According to r2SCAN, an Au dopant on a Cu site in Ca<sub>2</sub>Pt<sub>3</sub>CuGa<sub>4</sub> (space group P-4m2, No. 115) (1-in-4 replacement) has a density of electronic states g(E) within roughly 0.4 eV on either side of the Fermi level of 0.445 states/eV per atom.
According to r2SCAN, Sc<sub>4</sub>BBr<sub>3</sub>Cl<sub>2</sub> (space group C2/m, No. 12) has a formation energy from the elements of -1.8 eV/atom.
According to HSE06, a Bi dopant on a Ge site in BaInAuGe<sub>2</sub> (space group I4mm, No. 107) (1-in-10 replacement) has a density of electronic states g(E) within roughly 0.4 eV on either side of the Fermi level of 0.305 states/eV per atom.
According to PBEsol, MgCd<sub>3</sub>Zn<sub>2</sub>Te<sub>2</sub>Se<sub>4</sub> (space group Cm, No. 8) has a hole conductivity effective mass (directional harmonic mean) of 0.248 m_0 and a ΔH<sub>mix</sub> relative to MgCd<sub>3</sub>Zn<sub>2</sub>Se<sub>6</sub> (Cm) and MgCd<sub>3</sub>Zn<sub>2</sub>Te<sub>6</sub> (Cm) of 12.85 meV/atom.
According to r2SCAN+D3(BJ), HfZr3Se6Te2 (space group P3m1) has an a-axis lattice constant of 3.824 Å and a length of lattice vector c of 25.38 Å.
At the PBEsol level, a (100) film of Ba2As (about 10 Å thick, with Ca for the outermost Ba) shows a work function φ of 2.1 eV.
At the HSE06 level, LaZrTe3 (space group C2/m) (remark: doubtful: it includes the strain energy of another functional's geometry) shows a formation energy from the elements of -1.4 eV/atom.
At the HSEsol level, Ag<sub>2</sub>In<sub>3</sub> (space group C2/m, No. 12) shows a density of electronic states g(E) within roughly 0.2 eV on either side of the Fermi level of 0.321 states/eV per atom.
According to LDA, a film, in (11-20) orientation, of Mn<sub>2</sub>FeCo (thickness ≈ 7 Å, Cr substituted for the outermost Mn) (remark: doubtful) has a density of electronic states g(E) within roughly 0.2 eV on either side of the Fermi level of 1.472 states/eV per atom, a spin polarization near the Fermi level of -2.35 % and a maximum local spin moment of 2.825 Bohr magnetons.
At the r2SCAN level, the Ba<sub>2</sub>SrCa(110) surface (space group P4mm, No. 99) (slab thickness = 16.9 Å) shows a surface energy per unit area of 0.4 J/m2.
According to SOGGA, the RhPt<sub>4</sub>(110) surface (space group I4/m, No. 87) (slab thickness = 13.1 Å) has a work function φ of 5.3 eV.
At the r2SCAN+rVV10 level, a Pb dopant on an Al site in MgAu<sub>4</sub>Zn<sub>2</sub>Al (space group R-3m, No. 166) (1-in-4 replacement) shows a substitutional energy of 1.7 eV.
At the PBEsol level, a neutral Rh vacancy (next to 1 Co and 6 La) in La6Rh2CoPt (space group R3) (30-atom cell, from the pure elements) shows a formation energy E<sub>f</sub> of 1.4 eV.
According to HSE06, CsKAs2F8 (space group C2) has a computed band-gap energy of 6.2 eV.
As measured, undoped CdSiAs2 (chalcopyrite, I-42d) has a band gap of 1.6 eV (298 K). At the HSE06 level, Re substituting for Si in chalcopyrite CdSiAs2 (space group I-42d) (1 in 8) (remark: doubtful) shows a computed widest gap in the density of states around E<sub>F</sub> of 0.357 eV, a total spin magnetic moment of the cell of 0.999 Bohr magnetons and a maximum local spin moment of 0.690 Bohr magnetons.
Measurements on bulk YFe2Ge2 (ThCr2Si2 type, I4/mmm) find a band gap of 0 eV (a metal, no gap). According to r2SCAN, the YFe<sub>2</sub>Ge<sub>2</sub>(100) surface (space group I4/mmm, No. 139) (slab thickness = 5.9 Å) has a computed band-gap energy of 0.0 eV.